Simulation summary

We ran DFT (PBEsol) on PtRh in P-3m1 and found that its volume is 14.4 Å³/atom.
When CdMgS2 in R3m is calculated with PET-MAD-S 1.6 (machine-learned potential), the volume is 24.0 Å³/atom.